Computed values

r2SCAN meta-GGA gives CaLaO(BO3) [Pnma] a heat of formation of -3.30 eV atom⁻¹.

r2SCAN+U+rVV10 gives MoI3 [P63/mcm] (at 300 K) a median phonon mean free path for heat conduction of 25 nm, a median group velocity vg of the heat carriers of 1.9 km/s and a median heat-carrier lifetime of 13 ps.

r2SCAN meta-GGA gives Y2Zr8O19 [P-4m2] an E_hull of 103 meV per atom, an atomisation energy per atom of 7.40 eV atom⁻¹ and a density of 5.89 g/cm3.

r2SCAN+rVV10 predicts that 3R-NbS2 [R3m] has a mean phonon frequency ⟨ω⟩ for Nb atoms of 196 1/cm and a mean phonon frequency ⟨ω⟩ for S atoms of 280 1/cm.

r2SCAN + spin-orbit coupling gives conduction electrons in CaZnSi [P6_3/mmc] (remark: The undoped crystal's own electrons and holes change the coefficient by 10 μV/K or more up to 10²¹ per cm³ at 300 K, up to 10²¹ at 600 K and up to 10²¹ at 900 K, and the second set's often at heavier doping and lower temperature too. Those values hang on the overlap, and on giving electrons and holes the same relaxation time. r2SCAN can close a real gap. HSE06 gives these bands no gap) a Seebeck coefficient (1e+18 cm⁻³ doping, 300 K) of -20 uV/K, a Seebeck coefficient (1e+19 cm⁻³ doping, 300 K) of -20 uV/K, a Seebeck coefficient (1e+20 cm⁻³ doping, 300 K) of -24 uV/K and a Seebeck coefficient (1e+21 cm⁻³ doping, 300 K) of -40 uV/K.

r2SCAN + spin-orbit coupling gives AgIn2SbTe2 [Cmc2_1] (remark: The undoped crystal's own electrons and holes change the coefficient by 10 μV/K or more up to 10¹⁸ per cm³ at 300 K, up to 10¹⁹ at 600 K and up to 10²⁰ at 900 K, and the second set's often at heavier doping and lower temperature too. Those values, of which some even have their sign reversed, hang on the gap, and on giving electrons and holes the same relaxation time. r2SCAN usually makes a gap too narrow. HSE06 gives these bands a gap of 0.35 eV) an undoped Seebeck coefficient at 300 K of -166 uV/K, an undoped Seebeck coefficient at 600 K of -113 uV/K and an undoped Seebeck coefficient at 900 K of -110 uV/K.

HSE06 + spin-orbit coupling gives positive charge carriers (holes) in CuPt-ordered InAs0.5P0.5 a maximum power factor divided by relaxation time at 300 K of 8.1 ×10¹⁰ W/(m K² s), a maximum power factor divided by relaxation time at 600 K of 27 ×10¹⁰ W/(m K² s) and a maximum power factor divided by relaxation time at 900 K of 51 ×10¹⁰ W/(m K² s).

r2SCAN meta-GGA predicts that LuNi4Cd [F-43m] has a superconducting transition temperature for μ* = 0.10 of 0.00 K and a superconducting transition temperature for μ* = 0.16 of 0.00 K.